Q: What does BEEF-vdW give for La incorporated on the Sr sublattice (12-fold site) in monoclinic Ba₁₁Sr₃ (C2/m) (on 1 of 6 sublattice sites)?
A: The electronic density of states near the Fermi level (within about 0.4 eV) is 1.885 states/eV per atom.

Q: What does TASK give for Nb incorporated on the Sb sublattice in rhombohedral SnSb₂Te₄ (R3̄m) (on 1 of 8 sublattice sites)?
A: The M_tot per cell is 2 μB and the maximum site-projected spin moment is 1.654 μB.

Q: What does BEEF-vdW give for Co incorporated on the Ni sublattice (site 1 of 2) in orthorhombic Ni₃Al₂ (Fdd2) (on 1 of 18 sublattice sites) (remark: doubtful: it includes the strain energy of another functional's geometry)?
A: The substitution energy E_sub is 0.56 eV.

Task: estimate the vdW-DF2 result for a tetragonal V₇Ru(1 0 0) slab (I4/mmm) (8.4 Å thick film) (remark: doubtful: it includes the strain energy of another functional's geometry).
Answer: surface energy γ 2.19 J m⁻²

Q: What does hybrid DFT (HSE06) give for a neutral Si-on-Ge antisite in orthorhombic GeSi₃ (Cmcm) (biaxially strained by +2.4% in the (010) plane, cell of 32 atoms)?
A: The theoretical maximum bandgap in the neighbourhood of the Fermi energy is 0.741 eV and the theoretical energy gap between occupied and unoccupied states is 0.741 eV.

Task: estimate the PET-OMat-S (machine-learned potential) result for Ga substituting for Si in SrPdAuSi2 (I-4m2) (1 in 10).
Answer: substitution energy E_sub -0.04 eV

Q: What does DFT (PBEsol) give for a neutral N vacancy in alpha-Y₂NCl₃ (24-atom supercell)?
A: The theoretical maximum bandgap in the neighbourhood of the Fermi energy is 1.837 eV and the theoretical energy gap between occupied and unoccupied states is 0.000 eV.

Q: What does LAK give for cubic Ac (Fm3̄m)?
A: The electronic density of states near the Fermi level (within about 0.4 eV) is 1.550 states/eV per atom.

Q: What does SevenNet-l3i5 (machine-learned potential) give for tetragonal Sr₄Cu₄SbAs₃ (I4mm)?
A: The modulus of rigidity (Hill average) is 19.07 GPa, the isotropic Young's modulus in the Voigt–Reuss–Hill (VRH) scheme is 48.92 GPa, the largest normal-mode wavenumber at the simulation cell's Brillouin-zone center is 159.2 cm-1, the mixing energy relative to SrCuAs and SrCuSb in the P4/nmm structure is 11.17 meV atom⁻¹, the Poisson's ratio (Voigt–Reuss–Hill average) is 0.282 and the longitudinal sound velocity vl (polycrystalline) is 3.359 km s⁻¹.

Q: What does HSE06+D3(BJ) give for a freestanding sheet of monoclinic In₂Sb₂Se₃Te₃ (C2/m) (1L nanosheet) (remark: doubtful: it includes the strain energy of another functional's geometry)?
A: The ΔHf is -0.19 eV atom⁻¹.

Task: estimate the DFT (PBEsol) result for a tetragonal ZrCo₄P₂(0 0 1) slab (P4₂/mnm) (5.2 Å thick film).
Answer: mean nearest-neighbor separation 2.253 Å, extent of the slab's atomic coordinates along the surface normal 3.668 Å and minimum atomic pair distance r_min 2.164 Å

Q: What does DFT (r2SCAN) give for Sc4AlInSi4 (P4/m)?
A: The V/N is 18.0 Å³ per atom.

Task: estimate the HSE06+D3(BJ) result for a neutral In vacancy (site 2 of 7) in monoclinic In₇GaTe₂Se₆ (Pm) (32-atom supercell) (remark: doubtful).
Answer: M_tot per cell 0.250 μB and maximum site-projected spin moment 0.028 μB

Q: What does r2SCAN+rVV10 give for a neutral Fe vacancy (site 1 of 3) in orthorhombic Fe₅Co₆Ga (Immm) (24-atom supercell)?
A: The electronic density of states near the Fermi level (within about 0.4 eV) is 0.510 states/eV per atom, the electron spin polarization in an energy window around EF is -39.25 %, the M_tot per cell is 44.55 μB and the maximum site-projected spin moment is 3.005 μB.

Task: estimate the DFT (PBEsol) result for a neutral Al vacancy in tetragonal BaAl₂Si₂ (I4/mmm) (25-atom supercell).
Answer: electronic density of states near the Fermi level (within about 0.4 eV) 0.376 states/eV per atom

Experimentally, GaP (F-43m) has a surface energy of 2.6 J/m² (single crystal, (100) face, indentation bend fracture).
Task: estimate the HSE12s result for a tetragonal GaP(1 0 0) slab (P4₂/mnm) (13.3 Å thick film) (remark: doubtful: it includes the strain energy of another functional's geometry).
Answer: surface energy γ 0.57 J m⁻²

Q: What does mBEEF give for a tetragonal BeAg₂SnS₄(1 0 0) slab (I4̄2m) (5.2 Å thick film)?
A: The E_vac − E_VBM is 5.81 eV.

Task: estimate the r2SCAN+D4 result for a neutral O vacancy in CaCu6O8 (Fm-3m) (30-atom cell, from the pure elements).
Answer: formation enthalpy 2.29 eV

Q: What does DFT (r2SCAN) give for a neutral N vacancy (next to 3 Sc and 3 Ti) in rhombohedral Sc₅Ti₃N₈ (R3̄m) (32-atom supercell)?
A: The average outward relaxation of the first-neighbor shell around the defect is 0.070 Å and the largest atomic shift in the host crystal is 0.091 Å.

Task: estimate the DFT (r2SCAN) result for Eu incorporated on the Sr sublattice in orthorhombic Sr₂Pt₄AlSi₃ (C222) (on 1 of 6 sublattice sites).
Answer: substitution energy E_sub -0.47 eV

Task: estimate the GAM result for the (110) surface of V2Pt (I4/mmm) (9.3 Å film).
Answer: work function 4.34 eV

Task: estimate the r2SCAN+SOC result for a monoclinic NbTi₅C₆(0 1 0) slab (C2/m) (9.2 Å thick film).
Answer: electronic density of states near the Fermi level (within about 0.2 eV) 0.362 states/eV per atom

Q: What does rVV10 give for ZrTe2 (C2/m)?
A: The electronic density of states near the Fermi level (within about 0.4 eV) is 0.332 states/eV per atom.

Task: estimate the OFR2 result for Mn incorporated on the Ni sublattice in cubic HfPtNi₄ (F4̄3m) (on 1 of 16 sublattice sites).
Answer: electronic density of states near the Fermi level (within about 0.4 eV) 0.993 states/eV per atom, electron spin polarization in an energy window around EF 0.88 %, M_tot per cell 3.619 μB and maximum site-projected spin moment 3.054 μB

Task: estimate the r2SCAN+D4 result for triclinic Al₂Si₂S₃O₃ (P1) (remark: doubtful).
Answer: conduction-band effective mass 0.55 m_e

Q: What does hybrid DFT (HSE06) give for a neutral Zn vacancy (site 5 of 5) in tetragonal La₂Zn₇Ga (P4̄m2) (30-atom simulation cell, with respect to the elemental phases) (remark: doubtful: it includes the strain energy of another functional's geometry)?
A: The formation enthalpy is 1.16 eV.

Task: estimate the SOGGA result for vanadium incorporated on the Ni sublattice in tetragonal FePt₂Ni (P4/mmm) (on 1 of 8 sublattice sites) (remark: doubtful).
Answer: electronic density of states near the Fermi level (within about 0.4 eV) 0.963 states/eV per atom, electron spin polarization in an energy window around EF -52.48 %, M_tot per cell 34.28 μB and maximum site-projected spin moment 3.146 μB

Q: What does rev-vdW-DF2 give for a sheet of TaPtSe3Te (Cm) (3 layers) (remark: doubtful)?
A: The work function is 4.36 eV.

Task: estimate the DFT (r2SCAN) result for a monoclinic IrCo₅(0 1 0) slab (Cm) (5.1 Å thick film) (remark: doubtful: it includes the strain energy of another functional's geometry).
Answer: surface energy γ 2.49 J m⁻²

Q: What does DFT (PBEsol) give for Ga incorporated on the Au sublattice (next to 2 Si) in orthorhombic Ba₂Au₃Si (Pmm2) (on 1 of 12 sublattice sites)?
A: The electronic density of states near the Fermi level (within about 0.4 eV) is 0.534 states/eV per atom.

Q: What does DFT (r2SCAN) give for tetragonal Hf₂CrN₃ (I4/mmm)?
A: The electronic density of states near the Fermi level (within about 0.2 eV) is 0.258 states/eV per atom, the electron spin polarization in an energy window around EF is 8.16 % and the maximum site-projected spin moment is 2.870 μB.

Task: estimate the MACE-MPA-0 (machine-learned potential) result for hexagonal Nb₄InC₂Bi (P6̄m2).
Answer: V/N 16.4 Å³ per atom